Calculated properties

Calculations on an In atom (bonded to 5 O; to 6 O without the defect; 2.75 Å from the defect) at an O vacancy holding one H (charge -1; as H on metal; the missing O was bonded to 1 In and 3 Ga; nearest metals Ga at 2.0 Å, Ga at 2.2 Å, Ga at 2.5 Å, In at 2.5 Å and In at 2.9 Å) in amorphous InGaZnO4 with r²SCAN (remark: not checked against measurements; a learned potential made the glass; metals trap two of the electrons, and in HSE06 such forms are almost never as stable as charge +1; without the cell's charged background, about 0.2 eV higher per unit of positive charge; with the core hole its sign may differ) yield an In 1s BE shift (initial state only) vs. mean In BE of the defect-free film of 0.17 eV and an In 1s BE shift (initial state only, same atom, defective minus pristine) of 0.23 eV.
With r²SCAN, we obtain for an In atom (bonded to 5 O; 2.51 Å from the defect) at interstitial H (charge -1; as H on metal; nearest metals In at 1.8 Å, Zn at 1.9 Å, In at 2.5 Å, In at 2.8 Å and Zn at 2.8 Å) in amorphous indium zinc oxide with an atomic In:Zn ratio of 1:1 (remark: not checked against measurements; a learned potential made the glass; usually not the lowest form at this charge; without the cell's charged background, about 0.2 eV higher per unit of positive charge; with the core hole its sign may differ) an In 1s BE shift (initial state only) vs. mean In BE of the defect-free film of -0.48 eV and an In 1s BE shift (initial state only, same atom, defective minus pristine) of -0.23 eV.
Calculations on an In atom (with a share of the trapped electrons; neighbours O at 2.05, 2.10 and 2.15 Å; nearest metal In at 2.81 Å; 3.07 Å from the defect) at interstitial H (charge -1; as a hydroxyl; nearest metals In at 2.6 Å, In at 2.6 Å, Ga at 2.7 Å, Zn at 2.8 Å and In at 3.1 Å) in amorphous In-Ga-Zn oxide (In:Ga:Zn = 3:1:2) with r²SCAN (remark: not checked against measurements; a learned potential made the glass; it may ionize in a larger cell; metals trap two of the electrons, and in HSE06 such forms are almost never as stable as charge +1; without the cell's charged background, about 0.2 eV higher per unit of positive charge; with the core hole its sign may differ) yield an In 1s BE shift (initial state only) vs. mean In BE of the defect-free film of 0.15 eV and an In 1s BE shift (initial state only, same atom, defective minus pristine) of 0.38 eV.
Calculations on an In atom (bonded to 6 O; 3.63 Å from the defect) at interstitial H (charge -1; as H on metal; nearest metals Zn at 1.7 Å, Zn at 1.9 Å, In at 2.2 Å, Zn at 2.7 Å and Ga at 3.5 Å) in amorphous In-Ga-Zn-O (In:Ga:Zn = 1:1:2) with r²SCAN (remark: not checked against measurements; a learned potential made the glass; usually not the lowest form at this charge; without the cell's charged background, about 0.2 eV higher per unit of positive charge; with the core hole its sign may differ) yield an In 1s BE shift (initial state only) vs. mean In BE of the defect-free film of -0.12 eV and an In 1s BE shift (initial state only, same atom, defective minus pristine) of -0.05 eV.
With r²SCAN, we obtain for an In atom (with a share of the trapped electrons; neighbours O at 2.11, 2.12, 2.17 and 2.20 Å; nearest metal Zn at 2.60 Å; 2.17 Å from the defect) at an O vacancy holding one H (charge -1; as H on metal; the missing O was bonded to 1 In, 1 Ga and 2 Zn; nearest metals Zn at 1.6 Å, In at 2.0 Å, In at 2.2 Å, Zn at 2.3 Å and Ga at 3.0 Å) in amorphous In-Ga-Zn oxide (In:Ga:Zn = 4:2:3) (remark: not checked against measurements; a learned potential made the glass; it may ionize in a larger cell; metals trap two of the electrons, and in HSE06 such forms are almost never as stable as charge +1; without the cell's charged background, about 0.2 eV higher per unit of positive charge; with the core hole its sign may differ) an In 1s BE shift (initial state only) vs. mean In BE of the defect-free film of 0.47 eV and an In 1s BE shift (initial state only, same atom, defective minus pristine) of 0.35 eV.
With r²SCAN, we obtain for an In atom (bonded to 4 O; to 5 O without the defect; 2.61 Å from the defect) at an O vacancy holding one H (charge +1; as H on metal; the missing O was bonded to 2 In and 1 Zn; nearest metals In at 1.9 Å, Zn at 2.3 Å, In at 2.6 Å, Ga at 2.9 Å and Ga at 3.3 Å) in amorphous In-Ga-Zn-O (In:Ga:Zn = 3:2:1) (remark: not checked against measurements; a learned potential made the glass; includes a lasting rearrangement of the glass; without the cell's charged background, about 0.2 eV higher per unit of positive charge; with the core hole its sign may differ) an In 1s BE shift (initial state only) vs. mean In BE of the defect-free film of 0.24 eV and an In 1s BE shift (initial state only, same atom, defective minus pristine) of 0.64 eV.
With r²SCAN, we obtain for an In atom (bonded to 4 O and 1 H; to 5 O without the defect; 1.98 Å from the defect) at interstitial H (charge -1; as H on metal; nearest metals In at 1.8 Å, In at 2.0 Å, Ga at 2.8 Å, In at 3.0 Å and In at 3.6 Å) in amorphous indium gallium oxide with an atomic In:Ga ratio of 1:2 (remark: not checked against measurements; a learned potential made the glass; usually not the lowest form at this charge; includes a lasting rearrangement of the glass; without the cell's charged background, about 0.2 eV higher per unit of positive charge; with the core hole its sign may differ) an In 1s BE shift (initial state only) vs. mean In BE of the defect-free film of 0.12 eV and an In 1s BE shift (initial state only, same atom, defective minus pristine) of 0.13 eV.
With r²SCAN, we obtain for an In atom (bonded to 6 O; 3.89 Å from the defect) at an O vacancy (charge +2; the missing O was bonded to 2 In and 1 Ga; nearest metals In at 2.1 Å, In at 2.2 Å, Ga at 2.2 Å, In at 3.2 Å and In at 3.9 Å) in amorphous In-Ga-Zn oxide (In:Ga:Zn = 4:1:1) (remark: not checked against measurements; a learned potential made the glass; without the cell's charged background, about 0.2 eV higher per unit of positive charge; with the core hole its sign may differ) an In 1s BE shift (initial state only) vs. mean In BE of the defect-free film of 0.21 eV and an In 1s BE shift (initial state only, same atom, defective minus pristine) of 0.16 eV.
Calculations on an In atom (bonded to 5 O; 3.58 Å from the defect) at an O vacancy holding two H (charge 0; as two H on metals; the missing O was bonded to 3 In and 1 Zn; nearest metals In at 1.9 Å, In at 2.5 Å, In at 2.5 Å, Zn at 2.6 Å and In at 3.6 Å) in amorphous In-Ga-Zn-O (In:Ga:Zn = 5:1:3) with r²SCAN (remark: not checked against measurements; a learned potential made the glass; with the core hole its sign may differ) yield an In 1s BE shift (initial state only) vs. mean In BE of the defect-free film of 0.27 eV and an In 1s BE shift (initial state only, same atom, defective minus pristine) of -0.14 eV.
Calculations on an In atom (bonded to 5 O; 3.96 Å from the defect) at interstitial H (charge -1; as a hydroxyl; nearest metals In at 2.4 Å, Ga at 2.5 Å, In at 2.5 Å, In at 2.7 Å and Ga at 3.0 Å) in amorphous indium gallium oxide with an atomic In:Ga ratio of 1:1 with r²SCAN (remark: not checked against measurements; a learned potential made the glass; metals trap two of the electrons, and in HSE06 such forms are almost never as stable as charge +1; includes a lasting rearrangement of the glass; without the cell's charged background, about 0.2 eV higher per unit of positive charge; with the core hole its sign may differ) yield an In 1s BE shift (initial state only) vs. mean In BE of the defect-free film of 0.04 eV and an In 1s BE shift (initial state only, same atom, defective minus pristine) of -0.15 eV.
Calculations on an In atom (bonded to 5 O; 3.87 Å from the defect) at an O vacancy (charge +2; the missing O was bonded to 4 In; nearest metals In at 2.2 Å, In at 2.5 Å, In at 2.9 Å, In at 3.0 Å and In at 3.6 Å) in am-In$_{2}$O$_{3}$ with r²SCAN (remark: not checked against measurements; a learned potential made the glass; without the cell's charged background, about 0.2 eV higher per unit of positive charge; with the core hole its sign may differ) yield an In 1s BE shift (initial state only) vs. mean In BE of the defect-free film of 0.22 eV and an In 1s BE shift (initial state only, same atom, defective minus pristine) of 0.21 eV.
With r²SCAN, we obtain for an In atom (bonded to 5 O; 2.79 Å from the defect) at an O vacancy holding one H (charge -1; as H on metal; the missing O was bonded to 3 In; nearest metals Ga at 1.6 Å, In at 2.1 Å, In at 2.1 Å, In at 2.2 Å and In at 3.9 Å) in amorphous In-Ga-Zn oxide (In:Ga:Zn = 10:1:1) (remark: not checked against measurements; a learned potential made the glass; it may ionize in a larger cell; metals trap two of the electrons, and in HSE06 such forms are almost never as stable as charge +1; without the cell's charged background, about 0.2 eV higher per unit of positive charge; with the core hole its sign may differ) an In 1s BE shift (initial state only) vs. mean In BE of the defect-free film of 0.19 eV and an In 1s BE shift (initial state only, same atom, defective minus pristine) of 0.05 eV.